Computed values

Sc2GeTe in P63/mmc | DFT (r2SCAN) (remark: without LO-TO splitting) | maximum zone-center phonon frequency (no LO-TO splitting) 269 cm^-1
Zr$_{3}$ScAu$_{4}$ in I4mm | OFR2 | mean atomic volume 19.5 Å^3/atom
InAl2PSb2 in P3m1 | DFT (PBEsol) | C33 111.0 GPa | C44 24.30 GPa | ν$_{VRH}$ 0.291 | H$_{V}$ (empirical estimate) 4.074 GPa | polycrystalline longitudinal sound velocity 4.552 km/s | polycrystalline shear wave velocity 2.471 km/s
BeZn$_{2}$SeTe$_{2}$ in Imm2 | r²SCAN+D3(BJ)+SOC | mean atomic volume 24.0 Å^3/atom